Simulation summary

CaLaInSn [Amm2, No. 38] by HSE06 => computed bandgap energy 0.0 eV